Computed values

1. the aqueous half-reaction [Mo(OH)4(H2O)2] + H⁺ + e⁻ ⇌ [Mo(OH)3(H2O)3]: ωB97M-V/C-PCM//B3LYP-D4 with no outer waters (remark: the same calculation in ωB97M-V/SMD missed its lab check) standard redox potential (vs. SHE) -0.53 V